First-principles data

underdense amorphous InGaZnO4 of density 4.75 g/cm³, O atom (bonded to 2 In and 1 Zn at 1.94 to 2.07 Å), defect-free, melt-quenched sample 5 / r2SCAN (remark: such values missed their lab check; a learned potential made the glass; the sign means little, as η is near 1) / C_Q(¹⁷O): 5.61 MHz / η_Q: 0.98